Computed values

Q: What does DFT-PBEsol give for a neutral O vacancy (site 2 of 2) in Mg2SnGeO6 in R3 (40-atom cell)?
A: The average nearest-neighbor outward relaxation at the defect site is 0.024 Å and the maximum change in position of a host atom is 0.152 Å.

Q: What does HSE06@PBE give for a (10-10)-oriented surface of 4H-carborundum (8.0 Å layer with hydrogen surface passivation)?
A: The CBM depth below vacuum is 1.87 eV.

Q: What does PET-OMAD-S (machine-learned potential) give for InAl₄As₃Sb₂ in Cm, no. 8?
A: The atomic volume is 26.4 Å³ per atom.

Q: What does DFT-PBE give for Bi substituting for Zr in ZrGe2SiO8 in C2/m (1 in 4)?
A: The net spin magnetisation per cell is 1 μB and the maximum local spin moment is 0.429 μB.

Q: What does PW91 give for a (100)-oriented surface of VSnO₄ in Cmmm, no. 65 (13.0 Å slab)?
A: The magnetic moment per atom is 0.17 Bohr magnetons per atom.

Task: estimate the PBE+D3(BJ) result for ordered Mg₀.₅Zn₀.₅Cl₂ in P2/m, no. 10.
Answer: heat of formation -1.59 eV per atom

Task: estimate the DFT-PBEsol result for Fe₃Co in Cmmm, no. 65.
Answer: Fermi velocity averaged over the Fermi surface 3.173 10⁵ m/s, spin polarization P close to the Fermi level -6.33 % and maximum local spin moment 2.405 μB

Q: What does TPSS give for a (001)-oriented surface of α-cristobalite silicon(IV) oxide (7.1 Å slab) (remark: doubtful: it includes the strain energy of another functional's geometry)?
A: The surface energy is 2.05 J/m².
Measurements on SiO2 (amorphous) find a mean surface energy of 0.259 J/m² (296 K, heat of solution).

Q: What does r2SCAN+D3(BJ)-ATM+SOC give for Hf2Ti3CN4 in R-3m?
A: The electronic density of states near the Fermi level (within about 0.4 eV) is 0.353 states/eV per atom.

Task: estimate the PET-OMat-S+D3(BJ) (machine-learned potential) result for an isolated sheet of Sn₃S₂Se₄ in R3, no. 146 (number of layers: 2).
Answer: cleaving energy 0.36 J/m²

Task: estimate the DFT (r2SCAN) result for CdMgZn₂Se₂Te₂ in Cmm2, no. 35.
Answer: average electron effective mass 0.13 m_e

Task: estimate the DFT (LDA) result for the Mg_Mo defect in bcc molybdenum (1/32 substitution).
Answer: electronic density of states near the Fermi level (within about 0.4 eV) 0.580 states/eV per atom

Task: estimate the hybrid DFT (HSE06) result for the S_Mo (q = 0) defect in WMoS₃Se in P3m1, no. 156 (24-atom simulation cell) (remark: doubtful).
Answer: net spin magnetisation per cell 0.500 μB and maximum local spin moment 0.101 μB

Q: What does PW91 give for P substituting for O (3-fold site) in InGaO3 in P63/mmc (1 in 18)?
A: The calculated HOMO-LUMO gap is 0.103 eV.

Task: estimate the r2SCAN+rVV10 result for an isolated sheet of cadmium diiodide in R-3m, no. 166 (number of layers: 2).
Answer: ionization potential 6.59 eV

Task: estimate the PBE+D3 result for the V_In (q = 0) defect in ordered In₀.₄Ga₀.₆Sb in C2, no. 5 (30-atom simulation cell, with respect to the elemental phases) (remark: doubtful: it includes the strain energy of another functional's geometry).
Answer: formation enthalpy 2.07 eV

Q: What does WC give for a (010)-oriented surface of Hf₂Ta₃C₅ in Immm, no. 71 (4.5 Å slab)?
A: The work function Φ is 3.15 eV.

Task: estimate the DFT-PBEsol result for a (11-20)-oriented surface of InGaAsBi in R3m, no. 160 (6.6 Å slab).
Answer: avg. NN distance rNN 2.565 Å, slab thickness d between the centres of the outermost atoms 5.031 Å and minimum nearest-neighbour distance 2.419 Å

Task: estimate the DFT-PBEsol result for PbSnSSe in P3m1, no. 156.
Answer: atomic volume 26.8 Å³ per atom

Task: estimate the HSE06@PBE result for an isolated sheet of indium(II) telluride in P6₃/mmc, no. 194 (number of layers: 3).
Answer: ionization potential 5.12 eV

Task: estimate the DFT-PBEsol result for the As_Te defect (6-fold site) in a sheet of GeSc₂Te₄ (1/16 substitution).
Answer: calculated widest band gap in the vicinity of the Fermi level 0.517 eV and calculated HOMO-LUMO gap 0.000 eV

Task: estimate the DFT (r2SCAN) result for Sc₉AlIn₂N₁₂ in C2/m, no. 12 (remark: doubtful: it includes the strain energy of another functional's geometry).
Answer: E_mix (ref. Sc₃InN₄ and Sc₃AlN₄, both R-3m) 12.03 meV atom⁻¹

Task: estimate the rev-vdW-DF2 result for an isolated sheet of indium monobromide in Cmcm, no. 63 (number of layers: 3).
Answer: CBM depth below vacuum 3.34 eV

Q: What does DFT (r2SCAN) give for the Si_W (q = 0) defect in tetragonal tungsten silicide in I4/mmm, no. 139 (27-atom simulation cell, W-rich chemical potentials) (remark: doubtful: it includes the strain energy of another functional's geometry)?
A: The formation enthalpy is 5.76 eV.

Q: What does HSE06@PBE give for a (100)-oriented surface of Te₈Se in C2, no. 5 (14.8 Å slab)?
A: The calculated direct gap Eg,dir is 0.903 eV.

Task: estimate the PET-OMat-S (machine-learned potential) result for RuNiGe₂ in Pmn2₁, no. 31.
Answer: heat of formation -0.26 eV per atom

Q: What does DFT-PBE give for a neutral W-on-Ge antisite in WGe2SiO8 in Immm (24-atom cell)?
A: The average nearest-neighbor outward relaxation at the defect site is 0.052 Å and the maximum change in position of a host atom is 0.097 Å.

Task: estimate the PBE+D3(BJ) result for an isolated sheet of BiSb₃Se₃Te₃ in Cm, no. 8 (1 monolayer).
Answer: cleaving energy 0.41 J/m²

Task: estimate the DFT-PBEsol result for a (11-20)-oriented surface of Li₂TaNbO₆ in R-3, no. 148 (7.7 Å slab).
Answer: ionization potential 6.96 eV

Task: estimate the DFT-PBE result for elemental gallium in Cmce, no. 64.
Answer: electronic density of states near the Fermi level (within about 0.2 eV) 0.225 states/eV per atom and Fermi velocity averaged over the Fermi surface 7.473 10⁵ m/s

Task: estimate the vdW-DF result for a (110)-oriented surface of rock-salt strontium monotelluride in Fm-3m, no. 225 (11.7 Å slab).
Answer: ionization potential 3.74 eV

Q: What does DFT-PBEsol give for Zr substituting for Ta in M'-YTaO4 in P2/c (1 in 4)?
A: The cell parameter a is 5.139 Å, the length of lattice vector b is 5.395 Å, the lattice parameter c is 5.285 Å, the average of the 6 shortest interatomic distances from the doping site is 2.118 Å and the relative variation of the volume per atom is 0.343 %.